First-principles data

Task: estimate the PET-MAD-S 1.6 (machine-learned potential) result for Zn2SnSeS3 (Cm).
Answer: transverse speed of sound in a polycrystal 2.457 km/s and elastic Debye temperature 285.4 K